Calculated properties

Calculations on polar orthorhombic (Pca21) ZrO2 with Sr on 3.12% of the cation sites, compensating vacancies on 1.56% of the O sites and uncompensated vacancies on 1.56% of the O sites (stress-free, one quasi-random Zr31SrO62 cell) with r2SCAN+rVV10 yield a mean Bader charge of Sr of 1.59 e, a mean Bader charge of Zr of 2.65 e and a mean Bader charge of O of -1.35 e.